Computed values

Formula, Space group, Functional, K_0 [GPa]
CmBN2, "R-3c, rhombohedral", r²SCAN, 157
Sr2Ru2O7, "Fd-3m, cubic", r²SCAN, 162